the gas-phase reaction AlH2(vinyl) → AlH2 + vinyl | a collision-limit estimate on PBE0-D3(BJ) (remark: not checked against measurements) | upper bound on log10(k∞/s⁻¹) at 200 °C -22.0 | upper bound on log10(k∞/s⁻¹) at 300 °C -15.0 | upper bound on log10(k∞/s⁻¹) at 400 °C -10.1
the gas-phase reaction Ti(C5Me5)F3 → Ti(C5Me5)F2 + F | a collision-limit estimate on ωB97M-V//PBE0-D3(BJ) (remark: not checked against measurements) | upper bound on log10(k∞/s⁻¹) at 200 °C -40.4 | upper bound on log10(k∞/s⁻¹) at 300 °C -30.3 | upper bound on log10(k∞/s⁻¹) at 400 °C -23.3
gas-phase reaction BMe2(OMe) → BMe2 + OMe | a collision-limit estimate on PBE0-D3(BJ) (remark: not checked against measurements) | upper bound on log10(k∞/s⁻¹) at 200 °C -40.7 | upper bound on log10(k∞/s⁻¹) at 300 °C -30.2 | upper bound on log10(k∞/s⁻¹) at 400 °C -22.8
gas-phase reaction La(SH)3 → La(SH)2 + SH | a collision-limit estimate on ωB97M-V//PBE0-D3(BJ) (remark: not checked against measurements) | upper bound on log10(k∞/s⁻¹) at 200 °C -26.1 | upper bound on log10(k∞/s⁻¹) at 300 °C -18.3 | upper bound on log10(k∞/s⁻¹) at 400 °C -12.9
gas-phase reaction Zr(NMe2)4(NHMe2) → Zr(NMe2)4 + HNMe2 | a collision-limit estimate on ωB97M-V//PBE0-D3(BJ) (remark: not checked against measurements) | upper bound on log10(k∞/s⁻¹) at 200 °C 12.7
gas-phase reaction RhCp(cod) → Rh(cod) + Cp, cod: 1,5-cyclooctadiene | a collision-limit estimate on ωB97M(2)//PBE0-D3(BJ) (remark: not checked against measurements; far from the other functionals) | upper bound on log10(k∞/s⁻¹) at 200 °C -27.5 | upper bound on log10(k∞/s⁻¹) at 300 °C -19.1 | upper bound on log10(k∞/s⁻¹) at 400 °C -13.2
gas-phase reaction InCl2(NMe2) → InCl(NMe2) + Cl | a collision-limit estimate on r²SCAN-D4//PBE0-D3(BJ) (remark: not checked against measurements) | upper bound on log10(k∞/s⁻¹) at 200 °C -20.5 | upper bound on log10(k∞/s⁻¹) at 300 °C -13.7 | upper bound on log10(k∞/s⁻¹) at 400 °C -9.0
gas-phase reaction [AlMe2(OAc)]2 → 2 AlMe2(OAc) | a collision-limit estimate on r²SCAN-D4//PBE0-D3(BJ) (remark: not checked against measurements) | upper bound on log10(k∞/s⁻¹) at 200 °C 5.5 | upper bound on log10(k∞/s⁻¹) at 300 °C 7.9 | upper bound on log10(k∞/s⁻¹) at 400 °C 9.6
gas-phase reaction ZnMe2(NH2Me) → ZnMe2 + MeNH2 | a collision-limit estimate on CCSD(T)//PBE0-D3(BJ) (remark: not checked against measurements) | upper bound on log10(k∞/s⁻¹) at 200 °C 12.7
gas-phase reaction Cr(CO)5(N2) → Cr(CO)4(N2) + CO | a collision-limit estimate on ωB97M(2)//PBE0-D3(BJ) (remark: not checked against measurements) | upper bound on log10(k∞/s⁻¹) at 200 °C -0.7 | upper bound on log10(k∞/s⁻¹) at 300 °C 2.7 | upper bound on log10(k∞/s⁻¹) at 400 °C 5.1
gas-phase reaction MnI2 → MnI + I | a collision-limit estimate on ωB97M-V//PBE0-D3(BJ) (remark: not checked against measurements) | upper bound on log10(k∞/s⁻¹) at 200 °C -17.9 | upper bound on log10(k∞/s⁻¹) at 300 °C -11.9 | upper bound on log10(k∞/s⁻¹) at 400 °C -7.6
gas-phase reaction [InMe2(OH)]2 → 2 InMe2(OH) | a collision-limit estimate on ωB97M-V//PBE0-D3(BJ) (remark: not checked against measurements) | upper bound on log10(k∞/s⁻¹) at 200 °C -2.2 | upper bound on log10(k∞/s⁻¹) at 300 °C 1.6 | upper bound on log10(k∞/s⁻¹) at 400 °C 4.4